- RuVSe4 (space group P1), 99Ru Mössbauer spectrum: r2SCAN+rVV10 site-averaged isomer shift δ_IS (rel. to Ru metal) -0.41 mm/s